Crystal & System & Functional & Remark & ¹¹⁵In NMR quadrupolar coupling parameter C_Q [MHz] & EFG asymmetry parameter η \\
\hline
amorphous phase of InGaZnO$_{4}$ (3 K/ps quench) & In atom (bonded to 6 O at 2.07 to 2.29 Å), pristine structure from quench run 3 & r2SCAN meta-GGA & such values missed their lab check, which had only other elements; a learned potential made the glass & 200 & 0.32 \\